Computed values

Crystal	Symmetry	Case	Method	Remark	Result
amorphous SiO2 surface at a coverage of 4.1 Si-CH3 groups per nm²	-	O atom (in O2; bonded to O, and to C of the surface) of reacted O2 (turned into CH3O2 (with CH3 from the slab, on Si)), adsorbed at a surface density of 0.69 × 10¹⁴ per cm²	r2SCAN on r2SCAN+rVV10 geometries	one small patch, and a learned potential made the glass; other products may be lower	Bader charge of O (ground state) -0.60 e
IGZO (InGaZnO4)	P2/m	Al dopant on a Zn site paired with an In vacancy, Ga and Zn ordered in rows, charge -2, on the In site with 6 O at 2.15 to 2.21 Å, atom: O with 1 Al at 1.75 Å and 2 In at 2.11 Å, 1.7 Å from the defect	DFT-r2SCAN	-	Bader charge of O (ground state) -1.43 e; change in the Bader charge of O (from the perfect crystal) -0.15 e
Ir(111) slab with a p(2×2) array of O adatoms in threefold fcc positions (¼ monolayer)	-	O atom (bonded to O, and to Ir of the surface) of intact adsorbed O2, adsorbed at a surface density of 0.98 × 10¹⁴ per cm²	r2SCAN on r2SCAN+rVV10 geometries	-	Bader charge of O (ground state) -0.35 e; Bader charge of O (with the core hole, counting its charge) -0.28 e; adsorbate's gain of Bader electrons with the core hole (which overstates the charge transfer) 0.83
hafnium silicate (HfSiO4)	I4_1/amd	Zn dopant on a Hf site, charge -2, atom: O with 1 Si at 1.61 Å, 1 Zn at 2.11 Å and 1 Hf at 2.17 Å, 2.1 Å from the defect	DFT-r2SCAN	-	Bader charge of O (ground state) -1.49 e; change in the Bader charge of O (from the perfect crystal) 0.00 e